## Cs3Au2 in Pnma
r2SCAN meta-GGA results
volume: 48.5 Å³ per atom

## C8H20BNaO4 in P2_12_12
r2SCAN+rVV10 results
volume: 9.2 Å³ per atom

## Y3Ir2PdAl3 in P-62m
r2SCAN meta-GGA results
volume: 19.3 Å³ per atom

## EuP5O14 in P2_1/c
r2SCAN meta-GGA results
volume: 12.7 Å³ per atom